Calculated properties

ClOV in #59 (ε_biax = -1.6% in the (001) plane) was studied in r2SCAN+D3(BJ), where its net magnetic moment equals 0.67 μB per atom.
Within r2SCAN+rVV10, Ge2MgO5Pb in #156 (remark: doubtful: it relaxed to a cell whose proportions differ from the given one's by over 8%) is found to have a volume of 14.9 Å³ per atom.